{"formula": "tetragonal Ag2AlGaTe4", "sg": "I-4, tetragonal", "xc": "MS2", "remark": "doubtful: it includes the strain energy of another functional's geometry", "mixing energy relative to AgAlTe2 and AgGaTe2 in the I-42d structure [meV per atom]": 0.966}